Computed values

## ordered Ge0.125Si0.875 [P-43m, No. 215]
Boltzmann equation in the hybrid HSE06 results
share of the lattice thermal conductivity that is tunnelling between modes at 300 K by the Boltzmann equation in HSE06: 0.00 %
ratio of the best direction's lattice thermal conductivity to the worst's at 300 K by the Boltzmann equation in HSE06: 1.00
lattice thermal conductivity in its worst direction at 300 K by the Boltzmann equation in HSE06: 70.88 W/(m K)
mean width of the phonons, as a share of their frequency, at 300 K by the Boltzmann equation in HSE06: 0.30 %
mean lattice thermal conductivity in HSE06 at 300 K: 70.88 W/(m K)

## zircon LuVO4
Boltzmann equation in the hybrid HSE06 results
share of the lattice thermal conductivity that is tunnelling between modes at 300 K by the Boltzmann equation in HSE06: 4.81 %
ratio of the best direction's lattice thermal conductivity to the worst's at 300 K by the Boltzmann equation in HSE06: 1.24
lattice thermal conductivity in its worst direction at 300 K by the Boltzmann equation in HSE06: 5.96 W/(m K)
mean width of the phonons, as a share of their frequency, at 300 K by the Boltzmann equation in HSE06: 2.28 %
mean lattice thermal conductivity at 300 K by the Boltzmann equation in HSE06: 6.44 W/(m K)
mean lattice thermal conductivity in HSE06 at 300 K in grains of 20 nm: 3.13 W/(m K)
lab value: thermal conductivity = 7.5 W/(m K) (single crystal, along a, undoped, approximate literature average)